| crystal | space group | theory | result |
|---|---|---|---|
| BiAgGeTe3 | Imm2, No. 44 | r2SCAN+rVV10 | interband ε2 (0.5 eV) 30; interband ε2 (0.75 eV) 34; interband ε2 (1 eV) 29; interband ε2 (1.25 eV) 61; interband ε2 (1.5 eV) 82; interband ε2 (2 eV) 51 |
| RhLaGeN | P4/nmm, No. 129 | r²SCAN | interband ε2 (3 eV) 10; interband ε2 (5 eV) 7.2 |
| Co2MnLa | R-3m, No. 166 | r²SCAN | interband ε2 (3 eV) 11; interband ε2 (5 eV) 5.1 |
| Sr5Ge2Si | I4/mcm, No. 140 | r²SCAN | interband ε2 (0.5 eV) 3.9; interband ε2 (0.75 eV) 5.8; interband ε2 (1 eV) 6.3; interband ε2 (1.25 eV) 7.3; interband ε2 (1.5 eV) 11; interband ε2 (2 eV) 12 |
| Ca3Pd9B2Bi | P-3m1 | r²SCAN | interband ε2 (3 eV) 7.9; interband ε2 (5 eV) 4.9 |
| orthorhombic Ruddlesden–Popper Ni3La4O10 | Cmce, No. 64 | r2SCAN+U | interband ε2 (0.5 eV) 1.9; interband ε2 (0.75 eV) 4.6; interband ε2 (1 eV) 5.8; interband ε2 (1.25 eV) 5.3; interband ε2 (1.5 eV) 4.1; interband ε2 (2 eV) 1.8 |
| Zn2Mg2Sr | C2/m, No. 12 | r²SCAN | interband ε2 (3 eV) 6.9; interband ε2 (5 eV) 2.8 |
| AuAsO3 | C2/m, No. 12 | r²SCAN | interband ε2 (0.5 eV) 2.4; interband ε2 (0.75 eV) 0.92; interband ε2 (1 eV) 0.56; interband ε2 (1.25 eV) 0.40; interband ε2 (1.5 eV) 0.32; interband ε2 (2 eV) 0.25 |
| AlNiPt2 | P4/mmm, No. 123 | r²SCAN | interband ε2 (3 eV) 14; interband ε2 (5 eV) 6.5 |
| Pt3CaSi | I4mm, No. 107 | r²SCAN | interband ε2 (0.5 eV) 27; interband ε2 (0.75 eV) 30; interband ε2 (1 eV) 36; interband ε2 (1.25 eV) 39; interband ε2 (1.5 eV) 42; interband ε2 (2 eV) 23 |
| GaMn4Mo | F-43m, No. 216 | r²SCAN | interband ε2 (0.5 eV) 94; interband ε2 (0.75 eV) 57; interband ε2 (1 eV) 46; interband ε2 (1.25 eV) 51; interband ε2 (1.5 eV) 43; interband ε2 (2 eV) 36 |
| Zr3NiO | Cmcm | r²SCAN | interband ε2 (0.5 eV) 52; interband ε2 (0.75 eV) 36; interband ε2 (1 eV) 30; interband ε2 (1.25 eV) 26; interband ε2 (1.5 eV) 27; interband ε2 (2 eV) 22 |
| Y2Ir4CuSi3 | P-4m2 | r²SCAN | interband ε2 (0.5 eV) 43; interband ε2 (0.75 eV) 41; interband ε2 (1 eV) 39; interband ε2 (1.25 eV) 20; interband ε2 (1.5 eV) 21; interband ε2 (2 eV) 23 |
| RhLa2CaBa | P4/mmm, No. 123 | r²SCAN | interband ε2 (0.5 eV) 51; interband ε2 (0.75 eV) 37; interband ε2 (1 eV) 27; interband ε2 (1.25 eV) 21; interband ε2 (1.5 eV) 16; interband ε2 (2 eV) 15 |
| CuRhSr | Imma, No. 74 | r²SCAN | interband ε2 (3 eV) 9.6; interband ε2 (5 eV) 5.8 |
| SrPt2In2 | P21/m | r²SCAN | interband ε2 (0.5 eV) 70; interband ε2 (0.75 eV) 42; interband ε2 (1 eV) 37; interband ε2 (1.25 eV) 27; interband ε2 (1.5 eV) 22; interband ε2 (2 eV) 15 |